Computed values

Crystal & Symmetry & Case & Functional & Remark & Result \\
\hline
LiMgPtSb (lithium magnesium platinum antimonide) & F$\bar{4}$3m & - & DFT (PBEsol) & - & calculated E$_{g}$ 0.00 eV \\
intermetallic NbCoCu$_{4}$ & F$\bar{4}$3m & biaxially strained by +3% in the (001) plane, cell otherwise fixed & hybrid DFT (HSE06) & doubtful: the average over energy may be far from the value at the Fermi level itself, and can even change the other way & DOS within ~0.2 eV of E$_{F}$ 0.154 states/eV per atom \\